Calculated properties

hydrogenated amorphous silicon-carbon alloy (a-SiC:H) with 42 at.% H (model composition Si40C44H60), one CO2 molecule, in the limiting constriction of one cell, whose centre lies 1.73 Å from the nearest atom of the undistorted network, shortest contact 2.02 Å for O···H by r2SCAN on r2SCAN+rVV10 geometries (remark: not checked against measurements; the glass is a bond-switching model; for the intact gas, which may also react with the glass) → activation energy of permeability (peak of the lowest-barrier path across the glass, gas-phase reference) 1.44 eV, activation energy for diffusion, from the most stable site to the top of the easiest path through the glass 1.31 eV
amorphous-phase SiO2, one N2 molecule, at one supercell's bottleneck, ringed by 9 Si and 9 O atoms and centred 2.58 Å from the nearest atom of the empty host, with a closest N–O contact of 2.75 Å by r2SCAN on r2SCAN+rVV10 geometries (remark: not checked against measurements; a learned potential made the glass) → activation energy of permeability (peak of the lowest-barrier path across the glass, gas-phase reference) 0.26 eV, activation energy for diffusion, from the most stable site to the top of the easiest path through the glass 0.33 eV